1. a regular Si-Si bond with added NH near the interface of nitrided SiO2 on Si(001), 1.2 Å into the Si from interface 1: r²SCAN (remark: one site in one model; a metastable level in HSE06; a lower structure may be missing; the same calculation in HSE06 missed its lab check) thermodynamic transition level ε(-1/-2) relative to the Si valence band maximum 0.74 eV
2. V_N–F complex near the Si(001)/Si$_3$N$_4$ interface, at a depth of 0.1 Å in the Si from interface 1: HSE06 (remark: one site in one model; this method missed its lab check) thermodynamic transition level ε(+2/+1) relative to the Si valence band maximum 0.04 eV, thermodynamic transition level ε(+1/0) relative to the Si valence band maximum 0.09 eV